First-principles data

rigid-ion Morse (force field) gives cubic zirconium oxide in Fm-3m, #225 a relative energy E_rel (reference: P21/c structure) of 12.64 meV per atom.